Simulation summary

formula; case; method; remark; activation energy for molecular desorption from the Arrhenius equation at 250 °C [eV]; common logarithm of k_des in s⁻¹ for the molecularly adsorbed species leaving intact at 150 °C; common logarithm of k_des in s⁻¹ for the molecularly adsorbed species leaving intact at 250 °C; common logarithm of k_des in s⁻¹ for the molecularly adsorbed species leaving intact at 350 °C; common logarithm of k_des in s⁻¹ for the molecularly adsorbed species leaving intact at 450 °C
methylated amorphous SiO2 (a model of SiOCH), with 2.8 Si-CH3 and 1.4 OH per nm²; SnCl4 adsorbed, 1.45 nm² cell; transition-state theory on HSE06-D3(BJ)//r2SCAN+rVV10; "not checked against measurements; one patch of a glass that a learned potential made; the slab may have a lower form"; 0.55; 10.2; 11.5; 12.3; 12.9